Simulation summary

[PW6B95-D3(BJ)//ωB97X-D3(BJ)] gas-phase BBr3 + AlCl3 ligand-exchange product complex before dissociation into BBr2Cl and AlBrCl2, singlet spin state (remark: not checked against measurements): H_rel (298 K, separated reactants as zero) = -46.0 kJ/mol
[transition-state theory on r2SCAN+rVV10] amorphous SiO2 with 4.1 OH per nm², reaction [CHO2]* + Ru(EtCp)2 → EtCp* + [CHO2]Ru(EtCp) (Ru(EtCp)2 = bis(ethylcyclopentadienyl)ruthenium) at a full inhibitor layer of HCOOH (bound by HCOOH + OH* → CHO2* + H2O; 4.1 per nm²), 1.45 nm² cell, gas at 10 Pa (remark: not checked against measurements; from a constrained structure, not a true saddle; one patch of a glass that a learned potential made; the slab has a lower form; with estimated vibrations): Arrhenius activation energy Ea with the adsorbed state as initial state, T = 250 °C = 3.51 eV, log10 of the first-order pre-exponential factor for reaction of the adsorbed species in s⁻¹ at 250 °C = 11.1, log10 of the surface reaction rate constant relative to the adsorbed state, k in s⁻¹, T = 250 °C = -22.7, common logarithm of the rate coefficient for the reverse process (per second) at 250 °C = 1.0, log10 of the reactive sticking coefficient at 250 °C = -33.7
[ωB97M-V//ωB97X-D3(BJ)] gas-phase dissociative ionization e⁻ + BMe2(CH2tBu) → BMe(CH2tBu) + CH3⁺ + 2 e⁻ (remark: not checked against measurements): reaction threshold energy from thermochemistry at 0 K = 14.11 eV
[PBEsol] 1L-SnS (SnS-type), under +4% uniaxial strain along the armchair direction, zigzag lattice constant fixed, relaxed from a polar initial structure (remark: not checked against measurements): σ_armchair (2D, tension positive) = 0.87 N/m, σ_zigzag (2D, tension positive) = 0.74 N/m
[r2SCAN+rVV10//rev-vdW-DF2] dissociation of cyclo[CH(SiI)CHCHCHCH]* into cyclo[CH(Si)CHCHCHCH]* and I* on the Si-terminated IrSi(011) surface (axes b < a < c) (remark: not checked against measurements): ΔEr (each adsorbed species calculated separately) = 0.41 eV
[r2SCAN with semicore states] amorphous InGaZnO_x (In/Ga/Zn molar ratio 1/3/2), Ga atom (bonded to 4 O at 1.81 to 1.88 Å), defect-free, melt-quenched sample 5 (remark: such values missed their lab check; a learned potential made the glass): ⁷¹Ga NMR quadrupolar coupling parameter C_Q = -20.4 MHz
[LAK ΔSCF on r2SCAN geometries] amorphous InZnO_x (In/Zn = 1/3), Zn atom (neighbours O at 1.95, 1.95 and 2.00 Å; H at 1.58 Å; nearest metal Zn at 2.83 Å; 1.58 Å from the defect) at an O vacancy holding two H (charge 0; as two H on metals; the missing O was bonded to 1 In and 3 Zn; nearest metals Zn at 1.9 Å, Zn at 2.1 Å, Zn at 2.2 Å, In at 2.3 Å and Zn at 3.0 Å) (remark: not checked against measurements; a learned potential made the glass): Zn 2p core-level binding energy shift relative to the Zn average in the defect-free film = 0.21 eV
[transition-state theory on rev-vdW-DF2//r2SCAN+rVV10] bare W(110) slab, reaction [C2H3O2]* + Hf(OtBu)4 → OtBu* + [C2H3O2]Hf(OtBu)3* (Hf(OtBu)4 = tetrakis(tert-butoxo)hafnium) at a full inhibitor layer of acetic acid (bound by AcOH → C2H3O2* + ½ H2; 7.4 per nm²), less one molecule per cell,, lateral cell area 1.48 nm², under 10 Pa of gas (remark: not checked against measurements; from a constrained structure, not a true saddle; the final products' energy is unknown; with estimated vibrations): log10 of the net rate per site in s⁻¹ at 150 °C, ignoring competing reactions = -82.3, log10 of the net rate per site in s⁻¹ at 250 °C, ignoring competing reactions = -68.0, log10 of the net rate per site in s⁻¹ at 350 °C, ignoring competing reactions = -58.2